Sr$_5$Ge$_2$ [C2/c]
functional: r²SCAN
elastic constant (C46): 0.4 GPa

Ca8Ag2Al [C2/m]
functional: r²SCAN
remark: elastically unstable
elastic constant (C44): 12.2 GPa
elastic constant (C55): 15.5 GPa
elastic constant (C66): -8.6 GPa
elastic constant (C15): -3.4 GPa
elastic constant (C25): 5.2 GPa
elastic constant (C35): 1.3 GPa

TiRhPt$_4$ [C2/m]
functional: r²SCAN
elastic constant (C46): -28.4 GPa

CaMnP2O7 [P-1, triclinic]
functional: r2SCAN+U
elastic constant (C11): 72.6 GPa
elastic constant (C12): 45.2 GPa
elastic constant (C13): 58.6 GPa
elastic constant (C22): 175 GPa
elastic constant (C23): 46.0 GPa
elastic constant (C33): 163 GPa

Cd$_2$ZnTe$_2$Se [Cmc2$_1$]
functional: r2SCAN+rVV10
elastic constant (C11): 74.4 GPa
elastic constant (C12): 41.1 GPa
elastic constant (C13): 32.6 GPa
elastic constant (C22): 73.1 GPa
elastic constant (C23): 31.8 GPa
elastic constant (C33): 85.2 GPa

Y$_2$Fe$_2$C$_3$ [C2/m]
functional: r²SCAN
elastic constant (C46): 13.6 GPa

SrNb(BO$_3$)$_2$ [P$\bar{1}$]
functional: r²SCAN
elastic constant (C45): 0.5 GPa
elastic constant (C46): -16.0 GPa
elastic constant (C56): -26.9 GPa

MgAgZn3 [P21/m]
functional: r²SCAN
elastic constant (C46): -20.7 GPa

BaCaTe$_2$ [C2/m]
functional: r2SCAN+rVV10
elastic constant (C46): -8.4 GPa

Zr3ZnS [Cmcm]
functional: r²SCAN
elastic constant (C44): 46.7 GPa
elastic constant (C55): 62.8 GPa
elastic constant (C66): 86.0 GPa

MnP$_2$S$_8$ [P$\bar{1}$]
functional: r2SCAN+rVV10
elastic constant (C24): 12.7 GPa
elastic constant (C25): 1.5 GPa
elastic constant (C26): 4.1 GPa
elastic constant (C34): 18.2 GPa
elastic constant (C35): 3.4 GPa
elastic constant (C36): -4.3 GPa

CsRb$_3$Ag$_2$As$_2$ [Pm]
functional: r2SCAN+rVV10
elastic constant (C11): 33.9 GPa
elastic constant (C12): 11.8 GPa
elastic constant (C13): 21.8 GPa
elastic constant (C22): 33.7 GPa
elastic constant (C23): 16.4 GPa
elastic constant (C33): 30.0 GPa

Ca$_3$SnSi$_2$O$_9$ [P2$_1$/c]
functional: r²SCAN
elastic constant (C44): 62.1 GPa
elastic constant (C55): 61.6 GPa
elastic constant (C66): 61.3 GPa
elastic constant (C15): 14.9 GPa
elastic constant (C25): -5.2 GPa
elastic constant (C35): 1.1 GPa

Sr$_2$RuRhSi$_2$ [P$\bar{4}$m2]
functional: r²SCAN
elastic constant (C11): 148 GPa
elastic constant (C12): 43.4 GPa
elastic constant (C13): 15.0 GPa
elastic constant (C33): 24.8 GPa
elastic constant (C44): 21.0 GPa
elastic constant (C66): 73.4 GPa

Ta$_5$W [C2/m]
functional: r²SCAN
elastic constant (C46): -2.1 GPa

CaFeV(P$_2$O$_7$)$_2$ [P1]
functional: r2SCAN+U
elastic constant (C45): 11.9 GPa
elastic constant (C46): -2.4 GPa
elastic constant (C56): 3.5 GPa

Ba$_2$MgZn$_3$Sn$_4$ [P$\bar{4}$m2]
functional: r²SCAN
elastic constant (C11): 79.4 GPa
elastic constant (C12): 37.6 GPa
elastic constant (C13): 27.8 GPa
elastic constant (C33): 89.8 GPa
elastic constant (C44): 36.7 GPa
elastic constant (C66): 31.3 GPa

LaPdSi$_2$ [Cmcm]
functional: r²SCAN
elastic constant (C44): 67.1 GPa
elastic constant (C55): 50.1 GPa
elastic constant (C66): 64.1 GPa

Pd$_2$PtSb$_4$ [C2/m]
functional: r²SCAN
elastic constant (C11): 168 GPa
elastic constant (C12): 74.4 GPa
elastic constant (C13): 52.8 GPa
elastic constant (C22): 154 GPa
elastic constant (C23): 83.8 GPa
elastic constant (C33): 149 GPa

Mn3O4F2 [P-1]
functional: r2SCAN+U
elastic constant (C24): -31.6 GPa
elastic constant (C25): -5.1 GPa
elastic constant (C26): -8.1 GPa
elastic constant (C34): 13.8 GPa
elastic constant (C35): 15.2 GPa
elastic constant (C36): 40.8 GPa

X1-Nd$_2$SiO$_5$
functional: r²SCAN
elastic constant (C11): 197 GPa
elastic constant (C12): 89.6 GPa
elastic constant (C13): 107 GPa
elastic constant (C22): 103 GPa
elastic constant (C23): 110 GPa
elastic constant (C33): 262 GPa

Y$_4$AsPSe$_2$ [P2/m]
functional: r²SCAN
elastic constant (C11): 154 GPa
elastic constant (C12): 41.9 GPa
elastic constant (C13): 55.7 GPa
elastic constant (C22): 155 GPa
elastic constant (C23): 56.1 GPa
elastic constant (C33): 132 GPa

BiCo$_2$BP$_2$O$_{10}$ [P2$_1$/m]
functional: r2SCAN+U
elastic constant (C44): 61.4 GPa
elastic constant (C55): 60.7 GPa
elastic constant (C66): 58.7 GPa
elastic constant (C15): -17.0 GPa
elastic constant (C25): 20.6 GPa
elastic constant (C35): 12.1 GPa

Sc$_4$Ni$_3$Rh [Pmmm]
functional: r²SCAN
elastic constant (C44): 42.9 GPa
elastic constant (C55): 51.9 GPa
elastic constant (C66): 51.9 GPa

InMoOF$_2$ [P4/mmm]
functional: r2SCAN+U
elastic constant (C11): 205 GPa
elastic constant (C12): 41.2 GPa
elastic constant (C13): 57.9 GPa
elastic constant (C33): 286 GPa
elastic constant (C44): 32.0 GPa
elastic constant (C66): 13.3 GPa

GaCr2Ti2S8 [Imm2]
functional: r²SCAN
elastic constant (C11): 127 GPa
elastic constant (C12): 34.1 GPa
elastic constant (C13): 49.5 GPa
elastic constant (C22): 134 GPa
elastic constant (C23): 48.0 GPa
elastic constant (C33): 107 GPa

Zr$_2$GaP [Cmcm]
functional: r²SCAN
elastic constant (C11): 198 GPa
elastic constant (C12): 56.9 GPa
elastic constant (C13): 122 GPa
elastic constant (C22): 296 GPa
elastic constant (C23): 50.2 GPa
elastic constant (C33): 206 GPa

NiPtGe$_2$ [P2$_1$/m]
functional: r²SCAN
elastic constant (C11): 237 GPa
elastic constant (C12): 138 GPa
elastic constant (C13): 123 GPa
elastic constant (C22): 215 GPa
elastic constant (C23): 111 GPa
elastic constant (C33): 204 GPa

Hf$_8$C$_3$N$_2$ [C2/m]
functional: r²SCAN
elastic constant (C46): -10.9 GPa

BaCrSn$_2$F$_8$ [P$\bar{1}$]
functional: r2SCAN+U+rVV10
elastic constant (C24): 6.9 GPa
elastic constant (C25): -4.7 GPa
elastic constant (C26): -4.7 GPa
elastic constant (C34): 18.0 GPa
elastic constant (C35): 3.5 GPa
elastic constant (C36): 5.1 GPa

Y4N3S [R-3m]
functional: r²SCAN
elastic constant (C11): 276 GPa
elastic constant (C12): 77.0 GPa
elastic constant (C13): 76.8 GPa
elastic constant (C33): 268 GPa
elastic constant (C44): 107 GPa
elastic constant (C14): -7.7 GPa

Ba$_2$BiInSe$_5$ [Cmc2$_1$]
functional: r2SCAN+rVV10
elastic constant (C44): 18.0 GPa
elastic constant (C55): 34.4 GPa
elastic constant (C66): 22.9 GPa